At the ωB97M-V without VV10//ωB97X-D3(BJ) level, gaseous GeBrI2 (name: bromodiiodogermyl radical) shows a dipole moment of 0.84 D.

At the ωB97M-V without VV10//ωB97X-D3(BJ) level, gaseous GaBr3(PMe3) (name: tribromo(trimethylphosphine)gallium) shows a dipole moment of 7.96 D.

At the PBE0-D3(BJ) level, gaseous Al(NMe2)2(OH) shows a dipole moment of 1.32 D, a highest occupied molecular orbital (HOMO) energy of -5.97 eV, a calculated HOMO–LUMO gap of 5.50 eV, a ZPE of 468.8 kJ/mol, a standard-state entropy at 298 K of 445 J/(mol K) and a harmonic frequency of the mode with the highest IR intensity of 2972 cm^-1.

At the ωB97M-V without VV10//ωB97X-D3(BJ) level, gaseous Si(nPr)(OMe) (name: methoxo(propyl)silicon) shows a dipole moment of 0.74 D.